DFT results

compound; space group; case; theory; lattice thermal conductivity along the most conductive direction at 600 K (BTE, r2SCAN) [W/m-K]; isotropic average of the lattice thermal conductivity tensor at 600 K without isotopic disorder (phonon Boltzmann equation, r2SCAN meta-GGA) [W/m-K]; r2SCAN BTE 4ph share of heat-carrying phonon scattering at T = 600 K [%]; phonon mean free path at 50% cumulative lattice thermal conductivity at 600 K (BTE, r2SCAN) [nm]
ThGeO4; I41/a; temperature: 600; DFT (r2SCAN); 4.59; 4.36; 5; 27.0